formula & symmetry & system & theory & remark & formation energy E$_{f}$ [eV] \\
\hline
NaAlGe & P4/nmm & neutral antisite Ge on the Al sublattice, 24-atom supercell, elemental reference states & PBEsol & doubtful: it includes the strain energy of another functional's geometry & 0.54 \\
HfZrSi$_{2}$O$_{8}$ & I$\bar{4}$ & neutral antisite Hf on the Si sublattice (site 1 of 2), 24-atom supercell, elemental reference states & SevenNet-l3i5 (machine-learned potential) & - & -1.30 \\
YGaO3 & R32 & neutral Ga vacancy, 40-atom cell, from the pure elements & PBEsol & - & 7.97 \\
Ca4Te3Se & Pm-3m & neutral Se vacancy, 32-atom cell, from the pure elements & PBE & doubtful: it includes the strain energy of another functional's geometry & 4.50 \\